DFT results

Formula & Symmetry & Method & Remark & Enthalpy of formation [eV atom⁻¹] \\
\hline
orthorhombic Y$_{5}$SbBi$_{4}$ & Immm, orthorhombic & SevenNet-l3i5 (machine-learned potential) & - & -0.9 \\
orthorhombic AuBiOSe & Cmme, orthorhombic & r²SCAN & - & -0.7 \\
rhombohedral InGa$_{6}$P$_{7}$ & R3m, rhombohedral & r2SCAN+D4 & doubtful: it includes the strain energy of another functional's geometry & -0.5 \\
monoclinic InGa$_{2}$BP$_{4}$ & Cm, monoclinic & PET-OMat-S (machine-learned potential) & - & -0.2 \\
rhombohedral Mn$_{3}$Co$_{4}$Zn & R-3m, rhombohedral & r2SCAN+rVV10 & - & -0.1 \\
hexagonal Fe$_{3}$GaSb$_{2}$ & P6/mmm, hexagonal & GGA-PBEsol & - & 0.0 \\
hexagonal TaHfVN$_{3}$ & P-6, hexagonal & r2SCAN+SOC & - & -1.3 \\
NbMoGe2 & P3m1 & DFT-LDA & - & -0.2 \\